Computed values

USbAs in P4/nmm
functional: mBEEF
net magnetic moment: 0.53 μB per atom

Cr3Sn2Te8 in C2/m, #12
functional: DFT-PBEsol
net magnetic moment: 0.60 μB per atom

Re2S3Ta2Te5 in P3m1, #156
functional: rVV10
remark: doubtful: a missing or small moment may come from starting with too little spin, or none
net magnetic moment: 0.01 μB per atom

ScMnAl in Imma
functional: DFT-r2SCAN
net magnetic moment: 0.00 μB per atom

CoMnNiPt6 in Fmm2, #42
functional: DFT-HSE06
net magnetic moment: 0.98 μB per atom

Ag2MnRh5 in I4/mmm, #139, lattice parameters set to MnRh5Cu2 values
functional: DFT-r2SCAN
net magnetic moment: 0.33 μB per atom

F6KRe in Fm-3m, #225, +2% uniaxial deformation along [110]
functional: DFT-PBEsol
net magnetic moment: 0.25 μB per atom

VFeCoPt in Pmmm
functional: WC
remark: doubtful
net magnetic moment: 0.44 μB per atom

Co6TaV in Pmm2, #25
functional: DFT-r2SCAN
remark: doubtful
net magnetic moment: 0.77 μB per atom

AgCo6Cu in Pmm2, #25, at p = 10 GPa
functional: DFT-HSE06
remark: doubtful: the cells may be in different spin or electronic states, so their differences needn't come from the stated change
net magnetic moment: 1.44 μB per atom

CdFePt6 in P4/mmm, #123
functional: DFT-PBEsol
net magnetic moment: 0.52 μB per atom

FeO6PbSr2 in I4/m, #87
functional: DFT (LDA)
remark: not the ground state
net magnetic moment: 0.31 μB per atom

L12 Co3Ti in Pm-3m, #221, +1.5% [111] uniaxial strain, lateral dimensions fixed
functional: PBEsol+SOC
net magnetic moment: 0.65 μB per atom

CrGa2NiRh4 in P4/mmm, #123
functional: optB86b-vdW
net magnetic moment: 0.43 μB per atom

Se6TlU2 in Immm, #71
functional: DFT-HSE06
net magnetic moment: 0.49 μB per atom

Mn3Se4Tl2 in Fmmm, #69
functional: DFT-PBEsol
remark: not the ground state
net magnetic moment: 1.01 μB per atom